Calculated properties

With G0W0@ωB97X-D3(BJ)//ωB97X-D3(BJ), we obtain for gaseous InMe2(SMe) (name: (methanethiolato)dimethylindium) (remark: not checked against measurements) an IE of occupied level 2, numbered from the top with degenerate levels merged of 9.2 eV, an IE of occupied level 3, numbered from the top with degenerate levels merged of 9.7 eV, an IE of occupied level 4, numbered from the top with degenerate levels merged of 11.9 eV, an IE of occupied level 5, numbered from the top with degenerate levels merged of 13.2 eV, an IE of occupied level 6, numbered from the top with degenerate levels merged of 13.9 eV and an IE of occupied level 7, numbered from the top with degenerate levels merged of 14.7 eV.
Calculations on gaseous SnMeCl3 (name: trichloro(methyl)tin) with G0W0@ωB97X-D3(BJ)//ωB97X-D3(BJ) (remark: not checked against measurements) yield an IE of occupied level 2, numbered from the top with degenerate levels merged of 11.9 eV, an IE of occupied level 3, numbered from the top with degenerate levels merged of 12.3 eV, an IE of occupied level 4, numbered from the top with degenerate levels merged of 13.3 eV, an IE of occupied level 5, numbered from the top with degenerate levels merged of 13.6 eV, an IE of occupied level 6, numbered from the top with degenerate levels merged of 15.5 eV and an IE of occupied level 7, numbered from the top with degenerate levels merged of 17.0 eV.
With G0W0@ωB97X-D3(BJ)//ωB97X-D3(BJ), we obtain for gaseous SnBrI3 (name: bromotriiodotin) (remark: not checked against measurements) an IE of occupied level 2, numbered from the top with degenerate levels merged of 10.4 eV, an IE of occupied level 3, numbered from the top with degenerate levels merged of 11.0 eV, an IE of occupied level 4, numbered from the top with degenerate levels merged of 12.4 eV, an IE of occupied level 5, numbered from the top with degenerate levels merged of 12.6 eV, an IE of occupied level 6, numbered from the top with degenerate levels merged of 16.2 eV and an IE of occupied level 7, numbered from the top with degenerate levels merged of 21.4 eV.
Calculations on gaseous ZnCl(hmds) (name: (bis(trimethylsilyl)amido)chlorozinc) with G0W0@ωB97X-D3(BJ)//ωB97X-D3(BJ) (remark: not checked against measurements) yield an IE of occupied level 2, numbered from the top with degenerate levels merged of 10.4 eV, an IE of occupied level 3, numbered from the top with degenerate levels merged of 10.9 eV, an IE of occupied level 4, numbered from the top with degenerate levels merged of 11.4 eV, an IE of occupied level 5, numbered from the top with degenerate levels merged of 11.7 eV, an IE of occupied level 6, numbered from the top with degenerate levels merged of 11.9 eV and an IE of occupied level 7, numbered from the top with degenerate levels merged of 12.3 eV.
Calculations on gaseous InCl3(PH3) (name: trichloro(phosphine)indium) with G0W0@ωB97X-D3(BJ)//ωB97X-D3(BJ) (remark: not checked against measurements) yield an IE of occupied level 2, numbered from the top with degenerate levels merged of 11.5 eV, an IE of occupied level 3, numbered from the top with degenerate levels merged of 12.5 eV, an IE of occupied level 4, numbered from the top with degenerate levels merged of 12.8 eV, an IE of occupied level 5, numbered from the top with degenerate levels merged of 15.2 eV, an IE of occupied level 6, numbered from the top with degenerate levels merged of 16.0 eV and an IE of occupied level 7, numbered from the top with degenerate levels merged of 23.1 eV.
Calculations on gaseous InMe2(hfac) (name: (hexafluoroacetylacetonato)dimethylindium) with G0W0@ωB97X-D3(BJ)//ωB97X-D3(BJ) (remark: not checked against measurements) yield an IE of occupied level 2, numbered from the top with degenerate levels merged of 10.4 eV, an IE of occupied level 3, numbered from the top with degenerate levels merged of 11.0 eV, an IE of occupied level 4, numbered from the top with degenerate levels merged of 11.3 eV, an IE of occupied level 5, numbered from the top with degenerate levels merged of 12.9 eV, an IE of occupied level 6, numbered from the top with degenerate levels merged of 14.1 eV and an IE of occupied level 7, numbered from the top with degenerate levels merged of 14.2 eV.
With G0W0@ωB97X-D3(BJ)//ωB97X-D3(BJ), we obtain for gaseous SnFI3 (name: fluorotriiodotin) (remark: not checked against measurements) an IE of occupied level 2, numbered from the top with degenerate levels merged of 10.6 eV, an IE of occupied level 3, numbered from the top with degenerate levels merged of 10.9 eV, an IE of occupied level 4, numbered from the top with degenerate levels merged of 12.1 eV, an IE of occupied level 5, numbered from the top with degenerate levels merged of 14.2 eV, an IE of occupied level 6, numbered from the top with degenerate levels merged of 14.5 eV and an IE of occupied level 7, numbered from the top with degenerate levels merged of 16.9 eV.
Calculations on gaseous GaCl2(iPr-amd) (name: dichloro(N,N'-diisopropylacetamidinato)gallium) with G0W0@ωB97X-D3(BJ)//ωB97X-D3(BJ) (remark: not checked against measurements) yield an IE of occupied level 2, numbered from the top with degenerate levels merged of 10.8 eV, an IE of occupied level 3, numbered from the top with degenerate levels merged of 10.8 eV, an IE of occupied level 4, numbered from the top with degenerate levels merged of 11.0 eV, an IE of occupied level 5, numbered from the top with degenerate levels merged of 11.6 eV, an IE of occupied level 6, numbered from the top with degenerate levels merged of 11.9 eV and an IE of occupied level 7, numbered from the top with degenerate levels merged of 12.4 eV.
With G0W0@ωB97X-D3(BJ)//ωB97X-D3(BJ), we obtain for gaseous TeHPh (name: hydrido(phenyl)tellurium) (remark: not checked against measurements) an IE of occupied level 2, numbered from the top with degenerate levels merged of 9.4 eV, an IE of occupied level 3, numbered from the top with degenerate levels merged of 10.8 eV, an IE of occupied level 4, numbered from the top with degenerate levels merged of 12.1 eV, an IE of occupied level 5, numbered from the top with degenerate levels merged of 12.5 eV, an IE of occupied level 6, numbered from the top with degenerate levels merged of 13.0 eV and an IE of occupied level 7, numbered from the top with degenerate levels merged of 13.8 eV.
With G0W0@ωB97X-D3(BJ)//ωB97X-D3(BJ), we obtain for gaseous Al(OH)(Me-amd)2 (name: bis(N,N'-dimethylacetamidinato)(hydroxo)aluminium) (remark: not checked against measurements) an IE of occupied level 2, numbered from the top with degenerate levels merged of 10.0 eV, an IE of occupied level 3, numbered from the top with degenerate levels merged of 10.2 eV, an IE of occupied level 4, numbered from the top with degenerate levels merged of 10.6 eV, an IE of occupied level 5, numbered from the top with degenerate levels merged of 11.2 eV, an IE of occupied level 6, numbered from the top with degenerate levels merged of 11.8 eV and an IE of occupied level 7, numbered from the top with degenerate levels merged of 11.9 eV.
With G0W0@ωB97X-D3(BJ)//ωB97X-D3(BJ), we obtain for gaseous SbCl2(OEt) (name: dichloro(ethoxo)antimony) (remark: not checked against measurements) an IE of occupied level 2, numbered from the top with degenerate levels merged of 11.0 eV, an IE of occupied level 3, numbered from the top with degenerate levels merged of 11.5 eV, an IE of occupied level 4, numbered from the top with degenerate levels merged of 11.5 eV, an IE of occupied level 5, numbered from the top with degenerate levels merged of 11.8 eV, an IE of occupied level 6, numbered from the top with degenerate levels merged of 12.3 eV and an IE of occupied level 7, numbered from the top with degenerate levels merged of 12.6 eV.
With G0W0@ωB97X-D3(BJ)//ωB97X-D3(BJ), we obtain for gaseous MgCl(NEtMe) (name: chloro(ethylmethylamido)magnesium) (remark: not checked against measurements) an IE of occupied level 2, numbered from the top with degenerate levels merged of 11.0 eV, an IE of occupied level 3, numbered from the top with degenerate levels merged of 11.3 eV, an IE of occupied level 4, numbered from the top with degenerate levels merged of 12.4 eV, an IE of occupied level 5, numbered from the top with degenerate levels merged of 12.6 eV, an IE of occupied level 6, numbered from the top with degenerate levels merged of 13.1 eV and an IE of occupied level 7, numbered from the top with degenerate levels merged of 13.9 eV.
Calculations on gaseous SbMe2(tBu) (name: (tert-butyl)dimethylantimony) with G0W0@ωB97X-D3(BJ)//ωB97X-D3(BJ) (remark: not checked against measurements) yield an IE of occupied level 2, numbered from the top with degenerate levels merged of 9.6 eV, an IE of occupied level 3, numbered from the top with degenerate levels merged of 10.5 eV, an IE of occupied level 4, numbered from the top with degenerate levels merged of 11.8 eV, an IE of occupied level 5, numbered from the top with degenerate levels merged of 13.1 eV, an IE of occupied level 6, numbered from the top with degenerate levels merged of 13.5 eV and an IE of occupied level 7, numbered from the top with degenerate levels merged of 13.9 eV.
With G0W0@ωB97X-D3(BJ)//ωB97X-D3(BJ), we obtain for gaseous GaH2(SMe) (name: dihydrido(methanethiolato)gallium) (remark: not checked against measurements) an IE of occupied level 2, numbered from the top with degenerate levels merged of 10.3 eV, an IE of occupied level 3, numbered from the top with degenerate levels merged of 11.4 eV, an IE of occupied level 4, numbered from the top with degenerate levels merged of 12.8 eV, an IE of occupied level 5, numbered from the top with degenerate levels merged of 14.7 eV, an IE of occupied level 6, numbered from the top with degenerate levels merged of 15.0 eV and an IE of occupied level 7, numbered from the top with degenerate levels merged of 15.7 eV.
With G0W0@ωB97X-D3(BJ)//ωB97X-D3(BJ), we obtain for gaseous Zn(CH2SiMe3)Cl (name: chloro(trimethylsilylmethyl)zinc) (remark: not checked against measurements) an IE of occupied level 2, numbered from the top with degenerate levels merged of 10.9 eV, an IE of occupied level 3, numbered from the top with degenerate levels merged of 11.0 eV, an IE of occupied level 4, numbered from the top with degenerate levels merged of 11.3 eV, an IE of occupied level 5, numbered from the top with degenerate levels merged of 11.8 eV, an IE of occupied level 6, numbered from the top with degenerate levels merged of 12.8 eV and an IE of occupied level 7, numbered from the top with degenerate levels merged of 13.7 eV.
Calculations on gaseous AlCl2(dmp) (name: dichloro(3-dimethylaminopropyl)aluminium) with G0W0@ωB97X-D3(BJ)//ωB97X-D3(BJ) (remark: not checked against measurements) yield an IE of occupied level 2, numbered from the top with degenerate levels merged of 10.8 eV, an IE of occupied level 3, numbered from the top with degenerate levels merged of 11.1 eV, an IE of occupied level 4, numbered from the top with degenerate levels merged of 11.2 eV, an IE of occupied level 5, numbered from the top with degenerate levels merged of 11.6 eV, an IE of occupied level 6, numbered from the top with degenerate levels merged of 12.0 eV and an IE of occupied level 7, numbered from the top with degenerate levels merged of 12.6 eV.
Calculations on gaseous Mg(NEtMe)(OH) (name: (ethylmethylamido)(hydroxo)magnesium) with G0W0@ωB97X-D3(BJ)//ωB97X-D3(BJ) (remark: not checked against measurements) yield an IE of occupied level 2, numbered from the top with degenerate levels merged of 10.7 eV, an IE of occupied level 3, numbered from the top with degenerate levels merged of 10.8 eV, an IE of occupied level 4, numbered from the top with degenerate levels merged of 12.3 eV, an IE of occupied level 5, numbered from the top with degenerate levels merged of 12.8 eV, an IE of occupied level 6, numbered from the top with degenerate levels merged of 13.6 eV and an IE of occupied level 7, numbered from the top with degenerate levels merged of 14.3 eV.
With G0W0@ωB97X-D3(BJ)//ωB97X-D3(BJ), we obtain for gaseous AlMe2(OSiH3) (name: dimethyl(siloxo)aluminium) (remark: not checked against measurements) an IE of occupied level 2, numbered from the top with degenerate levels merged of 11.5 eV, an IE of occupied level 3, numbered from the top with degenerate levels merged of 12.2 eV, an IE of occupied level 4, numbered from the top with degenerate levels merged of 13.4 eV, an IE of occupied level 5, numbered from the top with degenerate levels merged of 13.5 eV, an IE of occupied level 6, numbered from the top with degenerate levels merged of 14.1 eV and an IE of occupied level 7, numbered from the top with degenerate levels merged of 14.1 eV.
Calculations on gaseous MgBr(NH2) (name: amidobromomagnesium) with G0W0@ωB97X-D3(BJ)//ωB97X-D3(BJ) (remark: not checked against measurements) yield an IE of occupied level 2, numbered from the top with degenerate levels merged of 10.6 eV, an IE of occupied level 3, numbered from the top with degenerate levels merged of 11.7 eV, an IE of occupied level 4, numbered from the top with degenerate levels merged of 13.0 eV, an IE of occupied level 5, numbered from the top with degenerate levels merged of 15.7 eV, an IE of occupied level 6, numbered from the top with degenerate levels merged of 23.2 eV and an IE of occupied level 7, numbered from the top with degenerate levels merged of 25.4 eV.
Calculations on gaseous MgH(OEt) (name: ethoxohydridomagnesium) with G0W0@ωB97X-D3(BJ)//ωB97X-D3(BJ) (remark: not checked against measurements) yield an IE of occupied level 2, numbered from the top with degenerate levels merged of 10.7 eV, an IE of occupied level 3, numbered from the top with degenerate levels merged of 13.1 eV, an IE of occupied level 4, numbered from the top with degenerate levels merged of 13.9 eV, an IE of occupied level 5, numbered from the top with degenerate levels merged of 15.4 eV, an IE of occupied level 6, numbered from the top with degenerate levels merged of 15.7 eV and an IE of occupied level 7, numbered from the top with degenerate levels merged of 19.9 eV.
With G0W0@ωB97X-D3(BJ)//ωB97X-D3(BJ), we obtain for gaseous Bi(OH)3 (name: trihydroxobismuth) (remark: not checked against measurements) an IE of occupied level 2, numbered from the top with degenerate levels merged of 11.3 eV, an IE of occupied level 3, numbered from the top with degenerate levels merged of 12.4 eV, an IE of occupied level 4, numbered from the top with degenerate levels merged of 12.5 eV, an IE of occupied level 5, numbered from the top with degenerate levels merged of 14.5 eV, an IE of occupied level 6, numbered from the top with degenerate levels merged of 16.2 eV and an IE of occupied level 7, numbered from the top with degenerate levels merged of 19.8 eV.
Calculations on gaseous GaMe2(nPr) (name: dimethyl(propyl)gallium) with G0W0@ωB97X-D3(BJ)//ωB97X-D3(BJ) (remark: not checked against measurements) yield an IE of occupied level 2, numbered from the top with degenerate levels merged of 9.7 eV, an IE of occupied level 3, numbered from the top with degenerate levels merged of 12.0 eV, an IE of occupied level 4, numbered from the top with degenerate levels merged of 12.0 eV, an IE of occupied level 5, numbered from the top with degenerate levels merged of 12.7 eV, an IE of occupied level 6, numbered from the top with degenerate levels merged of 13.6 eV and an IE of occupied level 7, numbered from the top with degenerate levels merged of 13.8 eV.
Calculations on gaseous SbOF (name: fluorooxoantimony) with G0W0@ωB97X-D3(BJ)//ωB97X-D3(BJ) (remark: not checked against measurements) yield an IE of occupied level 2, numbered from the top with degenerate levels merged of 11.6 eV, an IE of occupied level 3, numbered from the top with degenerate levels merged of 14.8 eV, an IE of occupied level 4, numbered from the top with degenerate levels merged of 14.9 eV, an IE of occupied level 5, numbered from the top with degenerate levels merged of 18.3 eV, an IE of occupied level 6, numbered from the top with degenerate levels merged of 28.3 eV and an IE of occupied level 7, numbered from the top with degenerate levels merged of 35.9 eV.
With G0W0@ωB97X-D3(BJ)//ωB97X-D3(BJ), we obtain for gaseous SnH3(NHMe) (name: trihydrido(methylamido)tin) (remark: not checked against measurements) an IE of occupied level 2, numbered from the top with degenerate levels merged of 11.6 eV, an IE of occupied level 3, numbered from the top with degenerate levels merged of 11.9 eV, an IE of occupied level 4, numbered from the top with degenerate levels merged of 12.1 eV, an IE of occupied level 5, numbered from the top with degenerate levels merged of 14.1 eV, an IE of occupied level 6, numbered from the top with degenerate levels merged of 14.8 eV and an IE of occupied level 7, numbered from the top with degenerate levels merged of 15.8 eV.